Simulation summary

| crystal | symmetry | theory | result |
|---|---|---|---|
| ordered ScIn₀.₅Ga₀.₅ | P4/mmm | r2SCAN meta-GGA | average Bader volume of Sc 13.1 Å^3; average Bader volume of In 29.6 Å^3; average Bader volume of Ga 25.9 Å^3 |
| Ti₈C₃P₂N₃ | P-3m1 | r2SCAN meta-GGA | average Bader volume of Ti 8.2 Å^3; average Bader volume of C 12.7 Å^3; average Bader volume of P 18.6 Å^3; average Bader volume of N 11.8 Å^3 |
| tin bismuth antimonide Sn₄BiSb₅ | I4/mmm | r²SCAN+rVV10 | average Bader volume of Sn 25.9 Å^3; average Bader volume of Bi 28.8 Å^3; average Bader volume of Sb 31.7 Å^3 |
| rubidium potassium tin fluoride Rb₂KSnF₆ | R-3m | r2SCAN meta-GGA | average Bader volume of Rb 28.8 Å^3; average Bader volume of K 18.7 Å^3; average Bader volume of Sn 13.7 Å^3; average Bader volume of F 18.4 Å^3 |
| intermetallic Pd₂Tl | Pnma | r2SCAN meta-GGA | average Bader volume of Pd 17.0 Å^3; average Bader volume of Tl 18.1 Å^3 |
| La4CuN2 | Cmcm | r2SCAN meta-GGA | average Bader volume of La 24.6 Å^3; average Bader volume of Cu 29.5 Å^3; average Bader volume of N 16.8 Å^3 |
| rubidium thallium gold oxide RbTl₂AuO₂ | Pnnm | r²SCAN+rVV10 | average Bader volume of Rb 24.8 Å^3; average Bader volume of Tl 30.7 Å^3; average Bader volume of Au 29.2 Å^3; average Bader volume of O 13.4 Å^3 |
| GaBO₃ (gallium orthoborate) | Pnma | r2SCAN meta-GGA | average Bader volume of Ga 6.9 Å^3; average Bader volume of B 1.4 Å^3; average Bader volume of O 12.0 Å^3 |
| titanium antimonide Ti₂Sb | I4/mmm | r2SCAN meta-GGA | average Bader volume of Ti 13.2 Å^3; average Bader volume of Sb 30.4 Å^3 |
| RbSbB2O6 | Pmn21 | r2SCAN meta-GGA | average Bader volume of Rb 25.6 Å^3; average Bader volume of Sb 8.4 Å^3; average Bader volume of B 1.6 Å^3; average Bader volume of O 16.0 Å^3 |
| NiNa₄SeO₆ | C2 | r²SCAN+U | average Bader volume of Na 7.6 Å^3; average Bader volume of Ni 9.7 Å^3; average Bader volume of Se 6.8 Å^3; average Bader volume of O 13.5 Å^3 |
| intermetallic Ca₂Au₃Sn | Fmmm | r2SCAN meta-GGA | average Bader volume of Ca 13.9 Å^3; average Bader volume of Au 28.4 Å^3; average Bader volume of Sn 27.3 Å^3 |
| MnK₂Si₄O₁₀ | P-1 | r²SCAN+U | average Bader volume of K 20.3 Å^3; average Bader volume of Mn 12.2 Å^3; average Bader volume of Si 2.8 Å^3; average Bader volume of O 17.8 Å^3 |
| YZn4 | Cmcm | r2SCAN meta-GGA | average Bader volume of Y 16.7 Å^3; average Bader volume of Zn 17.9 Å^3 |
| Sc6SiAs2S3 | C2/m | r2SCAN meta-GGA | average Bader volume of Sc 11.0 Å^3; average Bader volume of Si 28.8 Å^3; average Bader volume of As 28.7 Å^3; average Bader volume of S 26.1 Å^3 |
| Y₄Si₃S₁₂ | P2₁/c | r2SCAN meta-GGA | average Bader volume of Y 15.0 Å^3; average Bader volume of Si 5.3 Å^3; average Bader volume of S 30.1 Å^3 |
| lanthanum nickel zirconium sulfide La₂NiZrS₅ | Cmc2₁ | r2SCAN meta-GGA | average Bader volume of La 20.1 Å^3; average Bader volume of Ni 12.5 Å^3; average Bader volume of Zr 13.1 Å^3; average Bader volume of S 24.3 Å^3 |
| Ra2Al2O5 | Ima2 | r2SCAN meta-GGA | average Bader volume of Ra 24.6 Å^3; average Bader volume of Al 3.9 Å^3; average Bader volume of O 14.9 Å^3 |
| Ta₂BAs | P6₃/mmc | r2SCAN meta-GGA | average Bader volume of Ta 13.1 Å^3; average Bader volume of B 12.6 Å^3; average Bader volume of As 20.0 Å^3 |
| intermetallic ScPtIn₅ | P4/mmm | r2SCAN meta-GGA | average Bader volume of Sc 13.2 Å^3; average Bader volume of Pt 24.7 Å^3; average Bader volume of In 23.7 Å^3 |
| scandium zirconium antimonide Sc₄ZrSb₅ | Immm | r²SCAN+rVV10 | average Bader volume of Sc 12.2 Å^3; average Bader volume of Zr 16.2 Å^3; average Bader volume of Sb 37.0 Å^3 |
| BiGdSrRaO₆ | C2/c | r2SCAN meta-GGA | average Bader volume of Ra 25.6 Å^3; average Bader volume of Sr 18.1 Å^3; average Bader volume of Gd 14.1 Å^3; average Bader volume of Bi 12.3 Å^3; average Bader volume of O 15.0 Å^3 |
| cesium vanadium oxide Cs₂V₃O₈ | P4bm | r²SCAN+U | average Bader volume of Cs 36.4 Å^3; average Bader volume of V 8.0 Å^3; average Bader volume of O 18.0 Å^3 |
| lanthanum iron palladium silicide LaFePdSi₂ | I-4m2 | r2SCAN meta-GGA | average Bader volume of La 20.6 Å^3; average Bader volume of Fe 13.8 Å^3; average Bader volume of Pd 19.5 Å^3; average Bader volume of Si 17.6 Å^3 |
| intermetallic Li₃Ni₃Sn₂ | R3m | r2SCAN meta-GGA | average Bader volume of Li 3.3 Å^3; average Bader volume of Ni 17.1 Å^3; average Bader volume of Sn 24.1 Å^3 |
| C₁₂H₁₉Cl₃O₃Si₂ | P-1 | r²SCAN+rVV10 | average Bader volume of H 6.5 Å^3; average Bader volume of Si 4.5 Å^3; average Bader volume of C 10.7 Å^3; average Bader volume of O 13.8 Å^3; average Bader volume of Cl 32.8 Å^3 |
| CaIrB₂O₆ | R-3 | r2SCAN meta-GGA | average Bader volume of Ca 11.7 Å^3; average Bader volume of Ir 12.1 Å^3; average Bader volume of B 1.6 Å^3; average Bader volume of O 13.2 Å^3 |
| Sr2Mg5In3 | Ibam | r2SCAN meta-GGA | average Bader volume of Sr 23.1 Å^3; average Bader volume of Mg 14.7 Å^3; average Bader volume of In 54.6 Å^3 |
| francium potassium chloride Fr₃KCl₄ | Cmmm | r²SCAN+rVV10 | average Bader volume of Fr 44.3 Å^3; average Bader volume of K 23.8 Å^3; average Bader volume of Cl 39.9 Å^3 |
| strontium silver indium germanide Sr₂Ag₃In₄Ge | P-4m2 | r2SCAN meta-GGA | average Bader volume of Sr 21.1 Å^3; average Bader volume of Ag 26.4 Å^3; average Bader volume of In 26.3 Å^3; average Bader volume of Ge 26.6 Å^3 |
| Rh₆LaSiSb₃ | P-6m2 | r2SCAN meta-GGA | average Bader volume of La 20.6 Å^3; average Bader volume of Rh 17.3 Å^3; average Bader volume of Si 10.5 Å^3; average Bader volume of Sb 19.0 Å^3 |
| ordered Ba₃PI₁.₅Br₀.₅ | C2/m | r²SCAN+rVV10 | average Bader volume of Ba 30.5 Å^3; average Bader volume of P 43.8 Å^3; average Bader volume of I 52.1 Å^3; average Bader volume of Br 39.9 Å^3 |